First-principles data

tetragonal La$_{2}$Pd$_{2}$O$_{5}$ (#84); DFT (r2SCAN); largest phonon frequency in the Brillouin zone 592 cm⁻¹; highest zone-centre LO frequency 592 cm⁻¹; ⟨ω$_{ph}$⟩ 303 cm⁻¹; Debye temperature from the mean phonon frequency 581 K; maximum phonon gap width Δω$_{max}$ 28 cm⁻¹; zero-point vibrational energy (ZPVE) 56.3 meV per atom
tetragonal Rh$_{2}$MoO$_{6}$ (#136), n-type carriers; HSE06+SOC; thermopower at 900 K for a doping level of 1e+18 cm⁻³ -213 μV K⁻¹; thermopower at 900 K for a doping level of 1e+19 cm⁻³ -308 μV K⁻¹; thermopower at 900 K for a doping level of 1e+20 cm⁻³ -249 μV K⁻¹; thermopower at 900 K for a doping level of 1e+21 cm⁻³ -138 μV K⁻¹